{"formula": "titanium disilicide (TiSi2)", "sg": "No. 70", "case": "Ta on the Si site", "xc": "r2SCAN", "remark": "not checked against measurements", "Ta impurity formation energy, referenced to bulk Ta and bulk Si [eV]": 1.50}
{"formula": "V_N near the Al0.25Ga0.75N/GaN(0001) interface, with the Al0.25Ga0.75N pseudomorphic", "case": "3.6 Å into the GaN from interface 2 (N-face (000-1) GaN against Al0.25Ga0.75N), site bonded to 4 Ga", "xc": "HSE06", "remark": "one site in one model; shallow levels aren't counted", "q(EF = E_VBM), GaN [e]": 3, "stable charge q at the GaN conduction-band edge Fermi level position [e]": -1}
{"formula": "amorphous phase of In-Ga-Zn-O with 4:2:3 cation stoichiometry", "case": "O atom (neighbours In at 2.06 Å (which has 5 O), Zn at 2.07 Å (4 O), In at 2.13 Å (5 O), In at 2.30 Å (6 O); 2.76 Å from the defect) at interstitial H (charge -1; as H on metal; nearest metals Zn at 1.7 Å, Zn at 1.8 Å, In at 2.4 Å, In at 3.2 Å and Ga at 3.2 Å)", "xc": "HSE06 ΔSCF on r2SCAN geometries", "remark": "not checked against measurements; a learned potential made the glass; usually not the lowest form at this charge; includes a lasting rearrangement of the glass; without the cell's charged background, about 0.2 eV higher per unit of positive charge", "ΔEB(O 1s) with respect to the pristine-film O average [eV]": -0.38}
{"formula": "the gas-phase ion-pair formation e⁻ + CoMe(CO) → Co(CO)⁺ + CH3⁻ + e⁻", "xc": "CCSD(T)//ωB97X-D3(BJ)", "remark": "not checked against measurements", "reaction threshold energy from thermochemistry at 0 K [eV]": 9.70}
{"formula": "α-cristobalite SiO2(101) with single silanols (one OH per surface Si) at 4.9 per nm²", "case": "reaction Hf-O-H* + SiH(NMe2)3 → Hf-O-SiH(NMe2)2* + HNMe2 (next cycle's ligand exchange; following O-H* + HfCl4 → O-HfCl3* + HCl and then O-HfCl3* + H2O → O-HfCl2(OH)* + HCl and then O-HfCl2(OH)* + H2O → O-HfCl(OH)2* + HCl and then O-HfCl(OH)2* + H2O → O-Hf(OH)3* + HCl; the grafted Hf is bonded to one O and one OH of the surface), 1.63 nm² slab cell", "xc": "r2SCAN+rVV10", "remark": "not checked against measurements", "adsorption energy of the reactant before it reacts (negative values mean binding) [eV]": -1.13, "energy change on going from the separated reactants to the separated products [eV]": -1.20, "reaction energy ΔE, separated reactants → separated products, at the most favorable site found [eV]": -1.42, "E_rxn with the gaseous product still adsorbed, relative to the separated reactants [eV]": -1.76, "E_des of the gaseous product [eV]": 0.56}
{"formula": "h-BN", "sg": "P63/mmc", "case": "O on N's site, at the measured lattice, charge 0, spin 1/2, about Cs symmetry, nucleus: B with 2 N at 1.47 Å and 1 O at 1.61 Å, with the most spin", "xc": "r2SCAN on HSE06 geometries", "¹¹B nuclear quadrupole coupling eQV_zz/h [MHz]": 2.75, "N↑ − N↓ in the atom's Voronoi cell [electrons]": 0.608}
{"formula": "ZrCu4Ag", "sg": "No. 216", "case": "geometry optimized at the r²SCAN level", "xc": "LAK", "areal ballistic conductance for transport normal to the (001) plane [×10¹⁵ S/m²]": 0.604, "areal ballistic conductance for transport normal to the (110) plane [×10¹⁵ S/m²]": 0.645, "areal ballistic conductance for transport normal to the (111) plane [×10¹⁵ S/m²]": 0.630}
{"formula": "amorphous phase of In-Ga-Zn-O with 1:3:2 cation stoichiometry", "case": "Ga atom (with a share of the trapped electrons; neighbours O at 1.89, 1.92 and 1.94 Å; nearest metal Zn at 2.38 Å; 3.25 Å from the defect) at interstitial H (charge -1; as a hydroxyl; nearest metals Zn at 2.4 Å, Zn at 2.5 Å, Ga at 2.5 Å, Zn at 2.8 Å and In at 3.1 Å)", "xc": "r2SCAN", "remark": "a learned potential made the glass; metals trap two of the electrons, and in HSE06 such forms are almost never as stable as charge +1; includes a lasting rearrangement of the glass", "sphere-projected s population difference for the same atom (defective minus defect-free)": 0.16}
{"formula": "gaseous ZnCl2(AsH3)", "case": "name: (arsine)dichlorozinc", "xc": "binary-encounter-Bethe (BEB) theory on Hartree-Fock orbitals with an ωB97M-V threshold", "remark": "not checked against measurements", "total electron-impact ionization cross section at 12 eV [Å²]": 0.275, "total electron-impact ionization cross section at 15 eV [Å²]": 2.01, "total electron-impact ionization cross section at 20 eV [Å²]": 5.41, "total electron-impact ionization cross section at 30 eV [Å²]": 9.72, "total electron-impact ionization cross section at 50 eV [Å²]": 13.1, "total electron-impact ionization cross section at 70 eV [Å²]": 13.7}
{"formula": "vacuum-separated ZrO2 (111) slab containing 5 cation planes and constructed from the non-centrosymmetric orthorhombic structure (space group Pca2_1)", "case": "polarization along c, 2 F⁻ adsorbed on the positive surface and 2 O replaced by F on the negative surface per 46 Å² cell", "xc": "one-shot HSE06 on r2SCAN+rVV10 orbitals and geometries", "remark": "not checked against measurements; includes the effect of the field from its faces' net charge", "surface excess energy per unit area, averaged over the top and bottom surfaces and referenced to the crystal and free HF and H2O at 0 K [J/m^2]": 0.344, "energy above the monoclinic bulk (space group P21/c), with HF and H2O referenced to the free molecules at 0 K [meV per cation]": 160.6, "reaction energy per pair of surface charges added to the bare film, consuming HF and releasing H2O (negative = favorable) [eV]": -2.574}
{"formula": "gas-phase reaction Ga(NH2) → Ga + NH2", "xc": "a collision-limit estimate on PBE0-D3(BJ)", "remark": "not checked against measurements", "upper bound on log10(k∞/s⁻¹) at 200 °C": -22.7, "upper bound on log10(k∞/s⁻¹) at 300 °C": -16.0, "upper bound on log10(k∞/s⁻¹) at 400 °C": -11.3}
{"formula": "aqueous cleavage of the Si-O bond of SiF2-O in the ring SiF2O(SiH2O)3 (a cluster model of SiO2) by F⁻", "case": "associative attack at 1 molar etchant, with 3 more water molecules included explicitly", "xc": "PBE0-D3(BJ)/SMD//B3LYP-D4", "remark": "this method missed its lab check; in ωB97M-V/SMD it lies below a neighboring minimum, so is no barrier from that side", "G(TS1) − G(separated reactants) for Si–F formation at 25 °C [kJ/mol]": 26.3}
{"formula": "Al(CH3)Cl* fragmentation step giving AlCl* + CH3* on an Mo(321) slab", "xc": "harmonic transition-state theory on optB88-vdW//rev-vdW-DF2", "remark": "the same calculation in rev-vdW-DF2 missed its lab check on barriers", "log10 kf(200 °C) in s⁻¹": 10.3, "log10 kf(300 °C) in s⁻¹": 10.7, "log10 kf(400 °C) in s⁻¹": 11.0, "common logarithm of the rate constant of the back reaction in s⁻¹ per site, at 300 °C and unit coverages": 4.1}
{"formula": "amorphous phase of In-Ga-Zn-O with 3:2:1 cation stoichiometry", "case": "Zn atom (bonded to 4 O; 3.92 Å from the defect) at an O vacancy (charge +2; the missing O was bonded to 4 In; nearest metals In at 2.4 Å, In at 2.6 Å, In at 2.6 Å, In at 2.7 Å and Ga at 3.8 Å)", "xc": "r2SCAN", "remark": "not checked against measurements; a learned potential made the glass; without the cell's charged background, about 0.2 eV higher per unit of positive charge; with the core hole its sign may differ", "initial-state Zn 1s core-level binding energy shift relative to the Zn average in the defect-free film [eV]": -0.57, "defect-induced initial-state shift in the Zn 1s binding energy of the same atom [eV]": 0.05}
{"formula": "amorphous phase of In-Ga-Zn-O with 3:1:2 cation stoichiometry", "case": "O atom (bonded to 1 In, 1 Ga and 1 Zn at 1.87 to 2.09 Å), pristine, quenched model 5", "xc": "r2SCAN", "remark": "such values missed their lab check; a learned potential made the glass", "electric quadrupole coupling constant C_Q of the O-17 nucleus [MHz]": 3.79, "electric field gradient asymmetry parameter": 0.34}
{"formula": "indium zinc oxide (amorphous, 5 In per 1 Zn)", "case": "O atom (bonded to 3 In and 1 Zn; 2.82 Å from the defect) at an O vacancy holding one H (charge +1; as H on metal; the missing O was bonded to 3 In; nearest metals In at 2.1 Å, In at 2.3 Å, In at 2.5 Å, In at 3.1 Å and In at 3.2 Å)", "xc": "HSE06 on r2SCAN geometries", "remark": "such values missed their lab check; a learned potential made the glass; the sign means little, as η is near 1", "electric quadrupole coupling constant C_Q of the O-17 nucleus [MHz]": -2.51}